DFT results

r2SCAN on HSE06 geometries run on monoclinic ZrO2 (P21/c, no. 14), vanadium dopant on a Zr site, charge +2, spin 1/2, about C1 symmetry, nucleus: Zr with 7 O at 2.03 to 2.23 Å, 2.22 Å from the atom with the most spin (remark: not checked against measurements; a lower, rearranged state exists) finished: quadrupole coupling eQVzz/h of ⁹¹Zr = -35.5 MHz
PBEsol on HSE06 geometries run on HfZrO4 (Pc, no. 7), C dopant on an O site adjacent to a Sr dopant on a Hf site, polar orthorhombic phase, Hf and Zr in alternate (001) planes, charge +1, spin 1/2, on the O site with 2 Hf and 2 Zr at a mean 2.19 Å, about C1 symmetry, nucleus: Zr with 7 O at 2.01 to 2.31 Å, 3.26 Å from the atom with the most spin (remark: this charge is never the stable one) finished: quadrupole coupling eQVzz/h of ⁹¹Zr = -41.8 MHz, net spin on the atom (in its Voronoi cell) = 0.015 electrons